First-principles data

Calculations on a single substitutional O impurity in the surface plane of Cu(100) (O does not stay on-site when relaxed) with r2SCAN+rVV10 on rescaled rev-vdW-DF2 geometries (remark: the same calculation in rev-vdW-DF2 missed its lab check on pure metals) yield a substitution energy of O for Cu (O referenced to gas-phase H2O minus H2, Cu to solid Cu) of 0.78 eV and an energy of segregation from the corresponding site 5.4 Å deep to this site (negative if favorable) of -1.89 eV.

Calculations on layered hexagonal AlN doped with 50 cat% Sc, held flat (epitaxially strained to the (0001) plane of the wurtzite phase at -2% biaxial strain, single Al24Sc24N48 SQS) with HSE06 on r2SCAN+rVV10 geometries (remark: not checked against measurements) yield an energy of the highest occupied state measured from the wurtzite film's, with the anions as the common reference of 1.48 eV and an E_CBM − E_CBM(wurtzite film), aligned at the anions of -0.92 eV.

With ωB97X-D3(BJ), we obtain for gaseous Te(SiH3)2⁺ (doublet, cation of: bis(silyl)tellurium) a ZPE of 1.384 eV.

With transition-state theory on RPBE//r2SCAN+rVV10, we obtain for the reaction O-H* + InEt3 → O-InEt2* + C2H6 (first ligand exchange) on hydroxylated wurtzite ZnO(0001), with 5.6 bridging OH per nm² (1.08 nm² cell) (remark: r2SCAN+rVV10 missed its lab check on barriers; the polar slab has an unscreened field) a log10 k (s⁻¹) for barrier crossing starting from an intermediate, 100 °C of 0.3, a log10 k (s⁻¹) for barrier crossing starting from an intermediate, 200 °C of 2.9, a log10 k (s⁻¹) for barrier crossing starting from an intermediate, 300 °C of 4.6 and a log10 k (s⁻¹) for barrier crossing starting from an intermediate, 400 °C of 5.7.

With DFT (r2SCAN), we obtain for an O atom (bonded to 1 In and 2 Ga; 2.94 Å from the defect) at an O vacancy (charge 0; the missing O was bonded to 1 In and 2 Ga; nearest metals Ga at 1.5 Å, Ga at 1.5 Å, In at 2.3 Å, Ga at 2.7 Å and Ga at 3.5 Å) in amorphous In-Ga-Zn-O (In:Ga:Zn = 2:3:1) (remark: not checked against measurements; a learned potential made the glass; with the core hole its sign may differ) an initial-state chemical shift of the O 1s binding energy from its mean in the defect-free film of 0.35 eV and a change in the atom's initial-state O 1s binding energy on introducing the defect of 0.28 eV.

With r2SCAN+rVV10, we obtain for a ferroelectric Pca2_1 Hf0.5Zr0.5O2(001) film sandwiched between Ti-terminated TiN(111) electrodes under short-circuit conditions (8 cation planes thick, ordered alloy, at -2% biaxial strain, rock-salt TiN strained to fit the film, abrupt single-domain model, polarization counted from cubic fluorite, at the interface that the polarization points away from) (remark: not checked against measurements) an areal number density of film O to electrode Ti contacts of 23.7 per nm², a min. contact length (film O to electrode Ti) of 2.07 Å, a mean separation of film O and electrode Ti atoms in contact across the interface of 2.15 Å, an areal number density of film Hf to electrode Ti contacts of 11.8 per nm², a min. contact length (film Hf to electrode Ti) of 2.92 Å and a mean separation of film Hf and electrode Ti atoms in contact across the interface of 3.32 Å.

With scalar-relativistic r2SCAN, we obtain for an isolated pair of neutral Y and Rh atoms (lowest electronic state found, positive if the Rh end is positive) a μ at 0.3 Å separation of 1.51 D, a μ at 0.35 Å separation of 4.62 D, a μ at 0.4 Å separation of -1.26 D, a μ at 0.45 Å separation of 1.76 D, a μ at 0.5 Å separation of -1.36 D and a μ at 0.6 Å separation of -3.63 D.

Calculations on wurtzite GaN co-doped with Ca (25% of cation sites) and Sn (25% of cation sites) (fully relaxed Ga24Ca12Sn12N48 supercell, one special quasi-random structure) with r2SCAN+rVV10 (remark: not checked against measurements; the gap is narrow, which makes responses unsure) yield a longitudinal wave velocity along the c axis at constant electric displacement of 6.50 km s⁻¹.